DFT results

compound & system & functional & remark & result \\
\hline
α-SiO₂ (cristobalite) (101) functionalized with 4.9 NH₂ groups per nm² & etch step (*O)2SiF2 + HCl(g) → (*O)SiClF2 + *OH (HCl breaking the Si-O back bond; once the site has reacted with 1 HF), simulation box with 1.63 nm² in-plane area & rev-vdW-DF2//r2SCAN+rVV10 & not checked against measurements; the surface is metastable, as it has a lower form & ΔE_rxn from isolated reactants to product 0.48 eV; relative energy of the product at the best site found (separated reactants as zero) 0.01 eV \\
bare Ni(111) surface & ordered monolayer of the amine C10H6F17N (R-NH2 → RNH2*, R = 1H,1H,2H,2H-perfluorodecyl), 2.75 molecules/nm², 1 per cell & r2SCAN+rVV10 on rev-vdW-DF2 geometries & not checked against measurements; uncertain by about 0.2 μB & adsorbate-induced shift in the spin moment of the FM slab -0.2 μB per molecule \\
amorphous oxide of Ga and Zn in the atomic ratio 2:1 & O atom (bonded to 2 Ga and 1 Zn at 1.83 to 1.99 Å), sample 6, generated by quenching, no defect introduced & LAK on r2SCAN geometries & such values missed their lab check; a learned potential made the glass & oxygen-17 quadrupolar coupling C_Q 5.53 MHz \\
clean (110) face of TiO₂ in the rutile structure & C atom (in C2H5Zn; bonded to 2 H, C and Zn) of the adsorbed product of the step ZnEt2 → ZnEt* + Et*, coverage 0.87 × 10¹⁴ cm⁻² & r2SCAN+rVV10 & the product may have lower forms & bonded C–H distance 1.09 Å; interatomic distance between bonded C atoms 1.53 Å; bonded C–Zn distance 1.93 Å; height above the topmost non-hydrogen atom of the adsorbate-free surface 2.4 Å \\
clean W(110) surface & O atom (in CH3O; bonded to C, and to W of the surface) of reacted Si(nPr)(OMe)3 (split into C5H13O2Si (on W) and CH3O (on W)), coverage 0.67 × 10¹⁴ cm⁻² & r2SCAN on r2SCAN+rVV10 geometries & other products may be lower & atoms-in-molecules (AIM) charge on O in the ground state -1.15 e; Bader charge of O with the core hole (hole charge included) -0.73 e; Bader electrons gained by the adsorbate upon core-hole creation (overestimates the charge transfer) 0.53 \\
amorphous oxide of In and Ga in the atomic ratio 3:1 & interstitial H (charge -1) & r2SCAN & not checked against measurements; a learned potential made the glass; with the core hole its sign may differ; some sites may ionize in a larger cell; some sites aren't minima in HSE06; some sites include a lasting rearrangement of the glass; most sites probably have a lower form & 1σ spread of the initial-state O 1s core-level shift over 34 defect sites, each averaged over all O within 4 Å of the defect, referenced to the same atoms without the defect 0.08 eV \\
amorphous silicon oxycarbide with 9% C and no H (modelled as Si42C10O64) & reaction Si-O + HBr → Si-Br + H-O of one molecule with one Si-O bond, at one 1.66 Å bond picked as typical, with the attacked Si bonded to 3 O and 1 C, and the leaving O to 2 Si at an angle of 129° to the bond & r2SCAN+rVV10 & the glass is a bond-switching model; the attacked bond doesn't fully break & zero-point energy correction to the reaction energy (relative to the free gas and the empty glass) 0.16 eV \\
reaction Al(CH3)2Cl* → Al(CH3)Cl* + CH3* on Al-terminated γ-TiAl(110) precovered with 17.5 F per nm² & slab area 1.37 × 10⁻¹⁴ cm² per cell & optB88-vdW//rev-vdW-DF2 & the same calculation in rev-vdW-DF2 missed its lab check on clean surfaces' barriers; the layer has a lower arrangement that the search missed; the barrier may be too high, as the path starts above the reactants' lowest state; the surface itself rearranges; the search may have missed a lower arrangement of the layer; may include a further rebuilding of the surface; any barrier to entering the layer is left out; DFT didn't follow the whole path & E_TS − E(gas-phase reactant) -0.29 eV \\